Task: estimate the HSE result for a regular Si-Si bond near the interface of SiO2 on Si0.5Ge0.5(001) strained to Si (1.4 Å into the Si0.5Ge0.5 from interface 1, at a site bonded to 1 Ge + 1 O + 2 Si) (remark: one site in one model).
Answer: net spin moment (charge state -1) 1 μB, shortest distance across the vacancy, Si-Si (charge state -1) 2.28 Å and largest Hirshfeld spin of one atom, on Ge (charge state -1) 0.16 μB

Q: What does r2SCAN+rVV10 give for hexafluorobutadiene adsorbed on bare monoclinic ZrO2(-111) (coverage 0.75 per nm², reacted: split into C4F4 (on O and Zr) and 2 × F (on Zr), 2 C-F bonds opened) (remark: not checked against measurements; other products may be lower)?
A: The reactive adsorption energy from the gas (negative if exothermic) is -4.17 eV.

Task: estimate the LDA result for polar orthorhombic (Pca21) HfO₂ with Gd on 6.25% of the cation sites and Nb on 6.25% of the cation sites (zero external stress, one special quasi-random Hf₂₈Gd₂Nb₂O₆₄ cell, domain-wall-free switching with interchange of the spacer and polar layers) (remark: the same calculation in r2SCAN+rVV10 missed its lab check; another path to the same state is lower; real films switch at far lower fields).
Answer: intrinsic coercive field from the path's steepest slope (forward) 18.4 MV/cm and intrinsic coercive field from the path's steepest slope (backward) 19.0 MV/cm

Task: estimate the PBEsol ΔSCF on r2SCAN+rVV10 geometries result for a surface Mo atom (bonded to 10 Mo, and to 3 C of the adsorbate; 0.1 Å above the adsorbate-free surface's top heavy atom) beside reacted PhSH (split into C6H5S (on Mo) and H (on Mo)) on bare Mo(110) (coverage 0.89 per nm²) (remark: its lab check passed, but had no case like this; other products may be lower).
Answer: core-level Mo 3d5/2 binding energy (from the Fermi level, calibrated to one measured line) 227.79 eV and core-level Mo 3d5/2 binding-energy shift (relative to the substrate's own line) -0.10 eV

Task: estimate the PBEsol + Boltzmann transport with a constant mean free path result for Ba₃Al₂Sn₂ (Immm) (r²SCAN geometry, a < b < c setting) (remark: the same calculation in r2SCAN missed its lab check; the mean Hall coefficient's sign depends on the scattering that is assumed; so anisotropic that a polycrystal's value can lie far from the mean).
Answer: ordinary weak-field Hall coefficient at 295 K (negative if electron-like) (field along a) 13.1 ×10⁻¹⁰ m³/C, ordinary weak-field Hall coefficient at 295 K (negative if electron-like) (field along b) -16.9 ×10⁻¹⁰ m³/C, ordinary weak-field Hall coefficient at 295 K (negative if electron-like) (field along c) -0.977 ×10⁻¹⁰ m³/C and ordinary weak-field Hall coefficient at 295 K (negative if electron-like) (averaged over directions) -1.60 ×10⁻¹⁰ m³/C

Task: estimate the RPBE//r2SCAN+rVV10 result for the reaction NH3(g) + H* → NH2* + H2(g) (exchange with a surface group; the molecule's H atom bonds to the surface group's H atom, and the rest of the molecule stays on the surface) at a surface Al atom on otherwise clean AlN(11-20) (1.07 nm² cell) (remark: not checked against measurements).
Answer: adsorption energy before reaction (negative if bound) -1.51 eV, reaction energy (from the separated reactants to the separated products) -0.46 eV, reaction energy (from the separated reactants to the adsorbed products, before desorption) -0.47 eV and desorption energy of the gaseous product 0.01 eV

Q: What does scalar-relativistic r2SCAN give for an isolated neutral Se–W atom pair (most stable electronic state found, E = 0 for the dissociated atoms) (remark: not checked against measurements; lacks spin-orbit coupling, which matters here)?
A: The interaction energy (1 Å apart) is 195.0 eV, the interaction energy (1.1 Å apart) is 124.2 eV, the interaction energy (1.2 Å apart) is 79.98 eV, the interaction energy (1.3 Å apart) is 50.91 eV, the interaction energy (1.4 Å apart) is 30.97 eV and the interaction energy (1.5 Å apart) is 17.92 eV.

Q: What does r2SCAN on PBEsol geometries give for C atoms dispersed at random in the lattice interstices of nickel disilicide (Fm3̄m) (N_defects/N_sites = 2.9/100) (remark: many defects may have changed form on relaxing)?
A: The density of states at the Fermi level is 0.25 states/(eV atom).

Task: estimate the PBE0-D3(BJ) result for gaseous TePh2.
Answer: Te-C distance (centre to ligand) 2.107 Å, intrinsic atomic orbital charge on the central Te 0.35 e and Bader charge on the central Te 0.54 e

Task: estimate the GGA-PBEsol result for Al-substituted rutile TiO₂ with interstitial hydrogen (8-f.u. supercell, 1 Al_Ti, 1 H_i) (lowest-energy ordering identified, epitaxial (001) film strained biaxially by -2%, P1, parent rutile axes with a ≤ b, single-domain state at T = 0 K, strain held fixed) (remark: the same calculation in r2SCAN+rVV10 missed its lab check; r2SCAN+rVV10 missed a lab check of how strain shifts anatase's soft mode; undoped rutile TiO2 comes out much too soft).
Answer: polarization induced by 1 MV/cm (normal to the film, in the softer sense) 11.33 μC/cm² and energy density stored at 1 MV/cm (normal to the film, in the softer sense) 5.45 J/cm³

Task: estimate the r2SCAN+rVV10 result for polar Pca2₁ Hf₀.₅Zr₀.₅O₂ with cation-site Nb and anion-site N fractions of 12.5% and 6.25% respectively (stress-free, Hf₁₄Zr₁₄Nb₄O₆₀N₄ SQS supercell, one configuration).
Answer: density 8.058 g/cm³ and effective polar phonon frequency 308 cm-1

Q: What does transition-state theory on optB88-vdW//r2SCAN+rVV10 give for the reaction HfCl4 → HfCl3* + Cl* at a full inhibitor layer of HCOOH (bound by HCOOH → CHO2* + ½ H2; 7.6 per nm²) on bare Ru(0001) surface (supercell area 1.57 nm², p_gas = 10 Pa) (remark: not checked against measurements; from a constrained structure, not a true saddle; the inhibitors move aside, over an unknown barrier; with estimated vibrations)?
A: The log10 of the rate constant of the reaction from the adsorbed state in s⁻¹ (250 °C) is 1.8.

Q: What does r²SCAN give for tantalum nitride (P6̄m2) (structure type WC, tensile axis ∥ [101̄1], other σ_ij = 0)?
A: The distance between the Ta-N neighbours that the load stretches most (at 11.7% tensile strain) is 2.584 Å, the distance between the Ta-N neighbours that the load stretches most (at 12.5% tensile strain) is 2.618 Å, the distance between the Ta-N neighbours that the load stretches most (at 13.8% tensile strain) is 2.677 Å and the distance between the Ta-N neighbours that the load stretches most (at 15% tensile strain) is 2.732 Å.

Q: What does scalar-relativistic r2SCAN give for an isolated pair of neutral O and Cs atoms (lowest electronic state found, head-on collision, by centre-of-mass energy) (remark: not checked against measurements)?
A: The distance of closest approach (at 1 eV) is 1.563 Å, the distance of closest approach (at 3 eV) is 1.487 Å, the distance of closest approach (at 10 eV) is 1.338 Å, the distance of closest approach (at 30 eV) is 1.158 Å, the distance of closest approach (at 100 eV) is 0.932 Å and the distance of closest approach (at 300 eV) is 0.702 Å.

Q: What does a collision-limit estimate on r2SCAN-D4//PBE0-D3(BJ) give for the gas-phase reaction MgCp(NCO) → MgCp + NCO (remark: not checked against measurements)?
A: The log10 of an upper bound on the high-pressure rate constant in s⁻¹ (200 °C) is -32.1, the log10 of an upper bound on the high-pressure rate constant in s⁻¹ (300 °C) is -23.3 and the log10 of an upper bound on the high-pressure rate constant in s⁻¹ (400 °C) is -17.1.

Task: estimate the HISS result for a H interstitial defect paired with Ag at a substitutional site in silicon (total spin moment of 2 μB in the 0 charge state and 1 μB in the -1 charge state) (remark: the spin is unsure).
Answer: mass-weighted displacement ΔQ between the charge states (0/-1) 2.78 amu^½ Å and largest displacement of an atom between the charge states (0/-1) 0.36 Å

Q: What does harmonic transition-state theory on RPBE//rev-vdW-DF2 give for the surface dissociation step TiNCl₂* + * → TiNCl* + Cl* on N/Ti-terminated TiN(100)?
A: The log10 of the forward rate constant in s⁻¹ (200 °C) is -2.4, the log10 of the forward rate constant in s⁻¹ (300 °C) is 0.3, the log10 of the forward rate constant in s⁻¹ (400 °C) is 2.1 and the log10 of the backward rate constant in s⁻¹ (300 °C, per site at unit coverages) is 8.3.

Q: What does transition-state theory on r2SCAN+rVV10 give for the reaction [C4H9S]* + HfCl4 → Cl* + [C4H9S]HfCl3 at a full inhibitor layer of butanethiol (bound by BuSH + OH* → C4H9S* + H2O; 3.1 per nm²) on amorphous Ta₂O₅ surface with an OH density of 4.7 nm⁻² (supercell area 1.27 nm², p_gas = 10 Pa) (remark: not checked against measurements; a lower path may exist; from a constrained structure, not a true saddle; one patch of a glass that a learned potential made; the products lie above the transition state; the slab has a lower form; the top may be a constrained point on the way into the layer; with estimated vibrations)?
A: The log10 of the prefactor of the reaction from the adsorbed state in s⁻¹ (250 °C) is 13.1 and the log10 of the rate constant of the reaction from the adsorbed state in s⁻¹ (250 °C) is 1.2.

Q: What does rev-vdW-DF2 give for an ordered monolayer of the phosphonic acid C4H11O3P (R-PO(OH)2 → RPO3* + H2, R = butyl) on pristine Cu(100) (5.26 molecules per square nanometre, with 2 in the computational cell) (remark: not checked against measurements)?
A: The reaction energy per molecule (from the uncoated surface and the gas, negative if favourable) is -0.57 eV, the reaction energy per area (from the uncoated surface and the gas, negative if favourable) is -3.0 eV/nm² and the work function of the uncoated surface is 4.81 eV.

Q: What does HSE06 on r2SCAN geometries give for an O atom (bonded to 1 In and 2 Ga; 3.96 Å from the defect) at an O vacancy holding two H (charge +2; as one H on metal and a hydroxyl; the missing O was bonded to 3 In and 1 Zn; nearest metals In at 1.8 Å, Zn at 2.0 Å, In at 2.4 Å, In at 2.6 Å and Ga at 3.5 Å) in InGaZnO₄ in the amorphous phase (remark: such values missed their lab check; a learned potential made the glass; includes a lasting rearrangement of the glass)?
A: The quadrupole coupling C_Q of ¹⁷O is 3.91 MHz.

Q: What does r²SCAN give for an In atom (bonded to 6 O; 3.91 Å from the defect) at interstitial H (charge -1; as H on metal; nearest metals In at 1.8 Å, In at 1.9 Å, Zn at 2.2 Å, Zn at 2.9 Å and Zn at 3.2 Å) in amorphous In-Ga-Zn oxide (In:Ga:Zn = 1:1:2) (remark: not checked against measurements; a learned potential made the glass; usually not the lowest form at this charge; includes a lasting rearrangement of the glass; without the cell's charged background, about 0.2 eV higher per unit of positive charge; with the core hole its sign may differ)?
A: The initial-state In 1s binding-energy shift (relative to its element's mean in the defect-free film) is -0.03 eV and the initial-state In 1s binding-energy shift (relative to the same atom without the defect) is 0.05 eV.

Q: What does r2SCAN+rVV10 give for the reaction Si-O + NH3 → Si-NH2 + H-O of one molecule with one Si-O bond in carbon-doped oxide (SiCOH) with two CH3 for every three Si (amorphous Si₂₇C₁₈O₄₅H₅₄ model) (one representative site, d(Si–O) = 1.61 Å, ∠Si–O–Si = 139°, attacked Si bound to 4 O, leaving O to 2 Si) (remark: barely checked against measurements; the glass is a bond-switching model; probably about 0.2 eV too low, to judge by coupled cluster on molecules)?
A: The transition-state energy (relative to the free gas and the empty glass) is 1.69 eV and the activation barrier (from the molecule's lowest state beside the bond) is 1.93 eV.

Task: estimate the HSE06 on r2SCAN geometries result for ZnO:Al (P6_3mc, N_Al = 8.8×10²⁰ cm⁻³, substitutional on 2.08% of the Zn sublattice) (periodically repeated neutral dopants, lattice constants fixed at the undoped r2SCAN values, no SOC) (remark: this method missed its lab check).
Answer: optical effective mass along c (undoped host with as many electrons in rigid bands) 0.408 m_e and optical effective mass perpendicular to c (undoped host with as many electrons in rigid bands) 0.425 m_e

Task: estimate the RPBE ΔSCF on r2SCAN+rVV10 geometries result for a surface Rh atom (bonded to H and 9 Rh, and to S of the adsorbate; 0.1 Å above the adsorbate-free surface's top heavy atom) beside reacted EtSH (split into C2H5S (on Rh) and H (on Rh)) on pristine Rh(111) (surface coverage 1.01 nm⁻²) (remark: its lab check passed, but had no case like this; other products may be lower).
Answer: core-level Rh 3d5/2 binding energy (from the Fermi level, calibrated to one measured line) 307.12 eV and core-level Rh 3d5/2 binding-energy shift (relative to the substrate's own line) -0.10 eV